Computed values

r²SCAN+D3(BJ) predicts that H4AlInCl10 (P1, no. 1) has an effective mass of electrons of 1.29 mₑ.

r²SCAN+D3(BJ) predicts that an isolated sheet of AlCl3 (aluminum trichloride) (R-3, no. 148) (2 ML) has an effective mass of electrons of 1.42 mₑ.

r2SCAN predicts that ordered Hf0.25Zr0.75O2 (Pm, no. 6) has an effective mass of electrons of 1.09 mₑ.

HSE06+D3(BJ) predicts that a sheet of BaBi2F12 (P-1) (2 layers) has an effective mass of electrons of 1.06 mₑ.